compound & space group & theory & remark & mixing energy relative to SrSiO3 and SrSiS3 in the Pm-3m structure [meV per atom] \\
\hline
Sr2Si2S3O3 & Fmmm & WC & doubtful: it includes the strain energy of another functional's geometry & 264.2 \\